formula; symmetry; case; theory; remark; result
molybdenum; Im3̄m; isolated 0.63 nm thick (100) slab, 4 layers of atoms, upper face decorated with ordered fluorine adatoms at an areal density of 10.1 nm⁻²; r²SCAN; -; Fermi-level DOS normalized per conductor atom 0.627 states/(eV atom)
H2O adsorbed on bare Ti(0001); -; coverage 0.84 per nm², intact; r2SCAN+rVV10; "the slab's magnetism is unchecked; the slab's magnetism is probably much exaggerated; at best metastable, as a reacted form is lower in r2SCAN+rVV10"; "surface distortion energy 0.13 eV; energy cost of distorting the adsorbate from its free geometry to its adsorbed geometry 0.01 eV; E_int between the deformed adsorbate and surface -0.84 eV; E_ads,nl (nonlocal dispersion part of the adsorption energy) -0.11 eV; change in vibrational zero-point energy (ZPE) due to adsorption 0.06 eV; maximum adsorbate vibrational wavenumber (harmonic approximation) 3741 cm^-1"
a-InGaZnO₄ at a low density of 4.75 g/cm³; -; "Ga atom (neighbours O at 1.85, 1.91 and 1.96 Å; H at 1.54 Å; nearest metal Zn at 3.19 Å; 1.54 Å from the defect) at interstitial H (charge -1; as H on metal; nearest metals Ga at 1.5 Å, Ga at 3.6 Å, Ga at 3.6 Å and Zn at 3.9 Å)"; LAK ΔSCF on r2SCAN geometries; "not checked against measurements; a learned potential made the glass; usually not the lowest form at this charge; without the cell's charged background, about 0.2 eV higher per unit of positive charge"; Ga 2p XPS binding energy shift vs. the mean over Ga atoms in the defect-free film -0.10 eV
amorphous In-Ga-Zn oxide (In:Ga:Zn = 1:1:4); -; "O atom (bonded to 1 Ga and 2 Zn; 3.23 Å from the defect) at an O vacancy (charge 0; the missing O was bonded to 4 Zn; nearest metals Zn at 1.7 Å, Zn at 1.8 Å, Zn at 2.0 Å, Zn at 2.1 Å and Zn at 2.8 Å)"; r²SCAN; "not checked against measurements; a learned potential made the glass; with the core hole its sign may differ"; "O 1s binding energy shift without final-state effects, relative to the O average in the defect-free film -0.28 eV; change in the atom's initial-state O 1s binding energy on introducing the defect -0.08 eV"
gas-phase reaction SiBr3CH3 → SiBr3 + CH3; -; -; a collision-limit estimate on ωB97M-V//PBE0-D3(BJ) with Lindemann falloff; not checked against measurements; log10 of the upper-bound rate coefficient in s⁻¹ (300 °C, 100 Pa N₂ buffer gas) -16.3
bond-breaking step that turns adsorbed CH₃N(CH)CH₃ into adsorbed CH₃N(C)CH₃ plus hydrogen adatom on Al/Co-terminated CoAl(110); -; -; rev-vdW-DF2; "this method missed its lab check; the saddle is mainly another motion than the bond's breaking"; barrier height from the adsorbed reactant to the transition state 0.16 eV
the reaction CCCHCO* → CHCC* + CO* on Ru(10-11); -; -; optB88-vdW//rev-vdW-DF2; not checked against measurements; reaction energy with each species adsorbed separately -0.70 eV
tungsten; Im3̄m; W-site Bi impurity at the screw dislocation (b = 1/2⟨111⟩), b = 1/2⟨111⟩, line direction ⟨111⟩, defect spacing of 8.2 Å along the line; RPBE on PBEsol geometries; the same calculation in r2SCAN missed its lab check; segregation energy to the dislocation, sign chosen so that positive means attraction 1.13 eV
a 2-atom Mo cluster on hydroxylated monoclinic HfO2(-111), with 2.3 terminal OH and 2.3 bridging OH per nm²; -; unreacted with the surface; r2SCAN+rVV10; this method missed its lab check; energy of the heaped or upright form less the flat-lying form 1.14 eV
near-interface Si dangling bond with three Si back-bonds at HfO₂/Si(001); -; 0.7 Å into the Si from interface 2, the lower (001) face of Si against HfO2, total charge 0, reaction: Si• + H2O → Si-OH + H; LC-ωPBE; "one path at one site in one model; the molecule starts bonded to another atom; the released atom ends up bonded, not free; an end point may not be fully relaxed; not checked against measurements"; formation energy of the initial state from the neutral dangling bond and gas-phase H₂O -0.63 eV
self-trapped holes (a peroxide at charge +2) in amorphous In-Ga-Zn oxide (In:Ga:Zn = 5:1:3); -; on atoms within a few Å of an O site at the top of the valence band, originally bonded to Zn at 2.00 Å, In at 2.09 Å, In at 2.14 Å; HSE; "a learned potential made the glass; not checked against measurements, and a related check on crystals missed; a single hole may be bound too weakly; one site in one model"; effective U of the defect -0.66 eV
Sb-substituted Si₃Ge (P-4m2, 6.25% of Ge atoms replaced, dopant density 7.5×10²⁰ cm⁻³); -; ordered alloy supercell, periodic charge-neutral doping, pristine r2SCAN lattice constants, SOC not included; LAK on r2SCAN geometries; not checked against measurements; "Fermi-surface band velocity as a fraction of the undoped band's, corrected for folding by the dopant superlattice 1; Bloch character of the unfolded band at the Fermi energy 98 %; Sb band character at EF 4.4 %; fraction of the band on the replaced host atom prior to doping, at the Fermi surface 1.6 %"
4H-SiC; P63mc; vacancy of Si, in its lowest form at each charge; r²SCAN; not checked against measurements; "lowest principal value of the force dipole tensor at defect charge q = -1, Fermi level at the top of the valence band (positive when it dilates the crystal) 2.1 eV; middle eigenvalue of the elastic dipole tensor, charge state -1, EF at the valence band maximum (positive for lattice expansion) 2.1 eV; elastic dipole tensor, max. principal value (q = -1, EF at VBM, > 0 for expansion) 6.0 eV"
amorphous multicomponent oxide with In, Ga and Zn cations in a mole ratio of 3:1:1; -; "O atom (of a hydroxyl; neighbours Ga at 1.94 Å (which has 4 O), Zn at 2.06 Å (4 O); H at 0.972 Å; 0.97 Å from the defect) at interstitial H (charge +1; as a hydroxyl; nearest metals Ga at 2.4 Å, Zn at 2.7 Å, Zn at 2.8 Å, Zn at 2.9 Å and Ga at 3.0 Å)"; r2SCAN with half a core hole; "such values missed their lab check; a learned potential made the glass"; "oxygen K-edge absorption threshold shift ΔE relative to the same atom in the absence of the defect 2.02 eV; O K-edge absorption centroid shift relative to the same atom without the defect 1.40 eV"
single Pd atom on freestanding monolayer 1H-WSe₂ with a V_W defect; -; landing site when arriving from above, periodic 80-atom sheet; HSE06+rVV10 on r2SCAN+rVV10 geometries; -; "HOMO level, with the atom-side vacuum level as zero -5.21 eV; absolute LUMO level on the vacuum scale, atom side -4.22 eV"
hydroxylated bixbyite In2O3(111), with 3.4 bridging OH per nm²; -; "reaction O-Sn(NMe2)3* + H2O → O-Sn(NMe2)2(OH)* + HNMe2 (co-reactant's ligand exchange; following O-H* + Sn(NMe2)4 → O-Sn(NMe2)3* + HNMe2; the grafted Sn is bonded to one O of the surface), 1.78 nm² cell"; r2SCAN+rVV10; -; "ZPE correction to the adsorption energy of the unreacted adsorbed state 0.09 eV; difference in zero-point energy between the separated products and the separated reactants (products minus reactants) 0.12 eV"
amorphous multicomponent oxide with In, Ga and Zn cations in a mole ratio of 4:2:3; -; "O atom (neighbours In at 2.12 Å (which has 6 O), In at 2.15 Å (4 O), In at 2.16 Å (5 O), In at 2.27 Å (6 O); 2.86 Å from the defect) at an O vacancy (charge +1; the missing O was bonded to 2 In and 1 Zn; nearest metals In at 2.0 Å, Zn at 2.1 Å, In at 2.2 Å, Ga at 3.5 Å and In at 3.5 Å)"; r²SCAN; "not checked against measurements; a learned potential made the glass; it may ionize in a larger cell; this form is never the stable one in HSE06"; "¹⁷O isotropic hfcc -57.4 MHz; principal ¹⁷O hyperfine coupling constant of smallest magnitude -51.3 MHz; ¹⁷O hyperfine principal value (intermediate in magnitude) -51.5 MHz; ¹⁷O hyperfine tensor eigenvalue of greatest magnitude -69.5 MHz"
hydroxylated α-cristobalite SiO₂(101) (4.9 OH/nm², single silanols); -; "etch step (*O)3Ge(OH) + HF(g) → (*O)3GeF + H2O(g) (HF replacing OH; Ge in place of the reacting Si atom), 1.63 nm² surface cell"; transition-state theory on HSE06-D3(BJ)//r2SCAN+rVV10 with a ωB97M-V cluster correction; r2SCAN+rVV10 missed its lab check on barriers; "common logarithm of the rate in s⁻¹ per empty site for crossing the barrier from the gas at 1 Torr and 25 °C -4.0; common logarithm of the rate in s⁻¹ per empty site for crossing the barrier from the gas at 1 Torr and 250 °C -1.4; common logarithm of the rate in s⁻¹ per empty site for crossing the barrier from the gas at 1 Torr and 600 °C 0.1; log10(k/s⁻¹) for barrier crossing from the adsorbed state at 25 °C -3.0; log10(k/s⁻¹) for barrier crossing from the adsorbed state at 250 °C 3.6; log10(k/s⁻¹) for barrier crossing from the adsorbed state at 600 °C 7.1"
gallium nitride; -; nearest-neighbor Al_Ga–Nᵢ pair, charge state +2, total spin 1/2, approximate point group C1; HSE; -; "net spin magnetization summed over all Al sites 0.01 electrons; net spin magnetization summed over all Ga sites 0.07 electrons; net spin magnetization summed over all N sites 0.92 electrons"
Pca2₁ HfO₂ with 9.38% Ba on cation sites, compensated by vacancies on 4.69% of O sites; -; at zero stress, single quasirandom Hf₂₉Ba₃O₆₁ supercell without domain walls, tensor axes: 1 long axis, 3 along P (P = 0 in fluorite); LDA; "not checked against measurements; a more distorted form of the stress-free polar phase is lower"; "second-order elastic constant C11 339 GPa; second-order elastic constant C22 316 GPa; second-order elastic constant C33 312 GPa; second-order elastic constant C23 109 GPa; second-order elastic constant C13 114 GPa; second-order elastic constant C12 136 GPa"
clean Ge-terminated Si(001)-(2×1) (three Ge layers); -; reaction Si2H6(g) → Si2H5* + H* (dissociative adsorption) at the two atoms of one dimer (bare Ge and bare Ge), 2.36 nm² surface cell; rev-vdW-DF2//r2SCAN+rVV10; not checked against measurements; "adsorption energy before reaction (negative if bound) -0.46 eV; ΔE_rxn from the separated reactants to the product -1.35 eV"
peroxide defect formed by hole self-trapping (charge state +2) in amorphous In-Ga-Zn-O (In:Ga:Zn = 1:2:1); -; average over sites at the VBM; HSE06 (relaxed in HSE06); "a learned potential made the glass; not checked against measurements, and a related check on crystals missed"; effective U of the defect -0.77 eV
the gas-phase protolysis CuCl + (CH3)3CNH2 → Cu((CH3)3CNH) + HCl; -; -; ωB97X-D3(BJ); -; "internuclear separation of the reacting Cu–Cl bond in the first reactant 2.08 Å; Mayer bond order of the reacting Cu-Cl bond in the first reactant 0.94; Hirshfeld partial charge on the Cu atom of the first reactant 0.42 e; H–N interatomic distance for the bond undergoing reaction in the second reactant 1.02 Å; H-N Mayer BO (reacting bond, reactant 2) 0.99"
amorphous multicomponent oxide with In, Ga and Zn cations in a mole ratio of 1:1:2; -; mean spectrum of 32 random O atoms, defect-free model, absolute energies fixed by the experimental peak of ZnO, 1 eV broadening applied; LAK with a full core hole on r2SCAN geometries; "not checked against measurements; a learned potential made the glass"; σ_peak of the O K-edge absorption (single peak) 0.91 Mb
amorphous TiO2 with 4.1 OH per nm²; -; "reaction O-[C5H13O2Si]* + Hf(NMe2)4 → O-Hf(NMe2)3* + [C5H13O2Si]NMe2* (Hf(NMe2)4 = tetrakis(dimethylamido)hafnium) at a full inhibitor layer of trimethoxy(propyl)silane (bound by Si(nPr)(OMe)3 + H* → SiC5H13O2* + CH4O; 2.0 per nm²), less one molecule per cell,, 1.46 nm² cell"; optB88-vdW//r2SCAN+rVV10; "not checked against measurements; one patch of a glass that a learned potential made; other bonds change too"; final-state energy with products adsorbed, relative to reactants at infinite separation -0.90 eV
clean copper (111) surface; -; "bis(ethylcyclopentadienyl)ruthenium adsorbed on a full inhibitor layer of benzenethiol (bound by PhSH → C6H5S* + ½ H2; 5.4 per nm²), 1.48 nm² supercell"; r2SCAN+rVV10; -; "closest H···H contact between the adsorbed molecule and the inhibitor layer 2.22 Å; Ru height of the precursor above the pristine layer's top heavy atom 4.2 Å; net Bader charge on the adsorbed molecule 0.00 e"
isolated Au_ad on H:Si(100)-(2×1) (one Si–H bond per dimer atom); -; -; r2SCAN+rVV10; "this method missed its lab check on barriers; a lower route may have been missed; it has partly or wholly broken a bond of the surface"; hopping diffusion barrier along the second easiest direction 1.099 eV
Ge(100)-(2×1), with one H on each dimer atom; -; reaction PH3 → PH2* + H*, 1.28 nm² cell; HSE06-D3(BJ)//r2SCAN+rVV10; not checked against measurements; final-state energy with products adsorbed, relative to reactants at infinite separation -0.27 eV
TiN (100), bare; -; "H2O adsorbed on a full inhibitor layer of pyridine (bound by pyridine → C5H4N* + ½ H2; 4.5 per nm²), 1.78 nm² supercell"; transition-state theory on optB88-vdW//r2SCAN+rVV10; r2SCAN+rVV10 missed its lab check on layers' densities and losses; "Arrhenius activation energy for molecular desorption (250 °C) 0.79 eV; log10 of the rate coefficient for molecular desorption in s⁻¹ at 150 °C 7.1; log10 of the rate coefficient for molecular desorption in s⁻¹ at 250 °C 8.9; log10 of the rate coefficient for molecular desorption in s⁻¹ at 350 °C 10.2; log10 of the rate coefficient for molecular desorption in s⁻¹ at 450 °C 11.0"
an isolated pair of neutral Zn and Pt atoms; -; lowest electronic state found, head-on collision, by centre-of-mass energy; scalar-relativistic Hartree-Fock; not checked against measurements; "distance of closest approach r0 at E = 300 eV 0.889 Å; distance of closest approach r0 at E = 1000 eV 0.663 Å; distance of closest approach r0 at E = 3000 eV 0.4899 Å"
HfF4(100) with one added HfF4 unit; -; reaction Hf(acac)* + 3 F* → HfF3(acac)(g) at the added Hf atom (originally bonded to 6 F), 1.52 nm² cell; RPBE//r2SCAN+rVV10; not checked against measurements; etch product desorption energy 0.44 eV
tantalum nitride; P6̄m2; isolated 0.72 nm thick (0001) slab, thickness 5 atomic layers, two Ta-terminated surfaces, plus an ordered top-side N adlayer, areal density 6.7 at./nm²; PBEsol + non-self-consistent spin-orbit coupling on rescaled r2SCAN geometries; -; Fermi-level DOS normalized per conductor atom 0.501 states/(eV atom)